Calculated properties

According to PBEsol on r2SCAN geometries, Ta dissolved in Al1 Rh1 in Pm-3m (chemical potentials bounded by the elemental phases or spontaneous vacancy formation, competing compounds not considered) (remark: the same calculation in r2SCAN missed its lab check; may not be converged with the cell's size; this route is in doubt) has a Rh-rich equilibrium activation enthalpy of diffusion via V_Al, with its most stable site as the zero of energy of 3.20 eV and an equilibrium activation energy Q for diffusion via Al vacancies in the Al-rich limit, measured from its lowest-energy site of 5.32 eV.
At the RPBE on r2SCAN geometries level, V dissolved in Al2 Pt1 in Fm-3m (chemical potentials bounded by the elemental phases or spontaneous vacancy formation, competing compounds not considered) (remark: the same calculation in r2SCAN missed its lab check) shows a Pt-rich equilibrium activation enthalpy of diffusion via V_Al, with its most stable site as the zero of energy of 1.73 eV and an equilibrium activation energy Q for diffusion via Al vacancies in the Al-rich limit, measured from its lowest-energy site of 3.05 eV.
According to optB86b-vdW on r2SCAN geometries, Rh dissolved in Al3 Nb1 in I4/mmm (chemical potentials bounded by the elemental phases or spontaneous vacancy formation, competing compounds not considered) (remark: the same calculation in r2SCAN missed its lab check) has a Nb-rich equilibrium activation enthalpy of diffusion via V_Al, with its most stable site as the zero of energy of 3.52 eV and an equilibrium activation energy Q for diffusion via Al vacancies in the Al-rich limit, measured from its lowest-energy site of 5.65 eV.
At the PBEsol on r2SCAN geometries level, dissolved Pt in ScAl in Pm-3m (rich limits set by the pure elements or spontaneous vacancies, ignoring other compounds) (remark: the same calculation in r2SCAN missed its lab check; this route is in doubt) shows a Sc-rich equilibrium activation enthalpy of diffusion via V_Al, with its most stable site as the zero of energy of 2.93 eV and an equilibrium activation energy Q for diffusion via Al vacancies in the Al-rich limit, measured from its lowest-energy site of 4.22 eV.
According to PBEsol on r2SCAN geometries, Ti dissolved in Al1 Os1 in Pm-3m (chemical potentials bounded by the elemental phases or spontaneous vacancy formation, competing compounds not considered) (remark: the same calculation in r2SCAN missed its lab check) has an Os-rich equilibrium activation enthalpy of diffusion via V_Al, with its most stable site as the zero of energy of 6.70 eV and an equilibrium activation energy Q for diffusion via Al vacancies in the Al-rich limit, measured from its lowest-energy site of 7.43 eV.
According to DFT-r2SCAN, Nb dissolved in Al3 Ni2 in P-3m1 (chemical potentials bounded by the elemental phases or spontaneous vacancy formation, competing compounds not considered) (remark: this method missed its lab check; this route is in doubt) has a Ni-rich equilibrium activation enthalpy of diffusion via V_Al, with its most stable site as the zero of energy of 2.74 eV and an equilibrium activation energy Q for diffusion via Al vacancies in the Al-rich limit, measured from its lowest-energy site of 3.80 eV.